First-principles data

- α-As₄S₄(100) surface: r2SCAN+rVV10 γ_surf 0.2 J m⁻²
- TiNbGa(101̄3) surface (#194): DFT (r2SCAN) γ_surf 2.4 J m⁻²